Computed values

Q: What does MACE-MPA-0 (machine-learned potential) give for Fe₃MnB₄ (space group C2/m)?
A: The polycrystalline transverse sound velocity is 4.987 km s⁻¹ and the Debye temperature from elastic wave velocities is 825.2 K.

Task: estimate the WC result for CuAlBaS₃ (space group Cmcm).
Answer: ΔH_f -1.22 eV atom⁻¹

Q: What does MS2 give for CuMgBa (space group P4/nmm) (ε_biax = +2% in the (001) plane)?
A: The mean density of states in a window of roughly ±0.2 eV centred on E_F is 0.795 states/eV per atom.

Q: What does HSE06 give for Tl₃Pu (space group Pm3̄m) (ε_biax = +4.5% in the (111) plane)?
A: The net magnetic moment μ is 0.00 μB per atom.

Task: estimate the GGA-PBEsol result for Ti₂La₂O₇ (space group C2/m).
Answer: ΔH_f -3.38 eV atom⁻¹

Q: What does HSE06 give for Ca2LaPt2PdPb3 (space group Amm2)?
A: The mean density of states in a window of roughly ±0.2 eV centred on E_F is 0.467 states/eV per atom.

Task: estimate the GGA-PBEsol result for Cu₃AsSeS₃ (space group Aem2).
Answer: ΔH_f -0.21 eV atom⁻¹

Q: What does r2SCAN+rVV10 give for Sn₃SiC₆ (space group R3m)?
A: The ρ_calc is 5.695 g/cm^3, the mean nearest-neighbour (NN) spacing is 1.851 Å, the length of lattice vector a is 3.060 Å, the cell parameter along the c axis is 49.21 Å and the average distance from the Sn site to its first coordination shell is 2.583 Å.

Q: What does mTASK give for C₁₀H₁₀FeN₄O₁₀ (space group P1̄) (at 1.5 GPa)?
A: The net magnetic moment μ is 0.11 μB per atom.

Task: estimate the GGA-PBEsol result for Ti3C (space group Pnma).
Answer: volume per atom 13.0 Å³/atom

Task: estimate the AM05 result for RuRbF₆ (space group R3̄m) (remark: doubtful: it includes the strain energy of another functional's geometry).
Answer: ΔH_f -2.11 eV atom⁻¹

Task: estimate the HSE06 result for AgSbS₂ (space group Pnma) (ε_biax = +1% in the (010) plane).
Answer: CBM effective mass 0.36 m_0